Simulation summary

Calculations on HfCl4 adsorbed on a full inhibitor layer of acetic acid (bound by AcOH + OH* → C2H3O2* + H2O; 3.4 per nm²), less one molecule per cell, on amorphous WO₃ with 4.1 OH/nm² (model of the native oxide on W) (surface cell area 1.46 nm²) with r2SCAN+rVV10 (remark: not checked against measurements; a structure isn't fully relaxed; one patch of a glass that a learned potential made) yield an E_ads of the molecule (negative = bound) of -1.51 eV. With r²SCAN, we obtain for Cl-doped Σ7 (213̄0)[0001] symmetric tilt grain boundary of hcp Ru (substituted for the most compressed Ru atom, one solute atom per 0.61 nm² of grain boundary) (remark: this method missed its lab check; the solute relaxes over 1 Å off that site) a solute binding energy relative to a substitutional site in bulk Ru, negative if bound of -2.15 eV.